Computed values

scalar-relativistic ωB97M-V predicts that the tellurium–rhenium neutral-atom pair in isolation (lowest-energy state found, classical scattering from the repulsive branch, as a function of c.m. collision energy) (remark: not checked against measurements) has a σ_m at 100 eV of 5.77 Å², a σ_m at 300 eV of 3.74 Å², a σ_m at 1000 eV of 2.14 Å² and a σ_m at 3000 eV of 1.20 Å².

scalar-relativistic CCSD(T) gives the beryllium–vanadium neutral-atom pair in isolation (lowest-energy state found, classical scattering from the repulsive branch, as a function of c.m. collision energy) (remark: not checked against measurements; less sure, as one determinant describes the pair poorly) a σ_m at 100 eV of 1.73 Å², a σ_m at 300 eV of 0.898 Å², a σ_m at 1000 eV of 0.362 Å² and a σ_m at 3000 eV of 0.138 Å².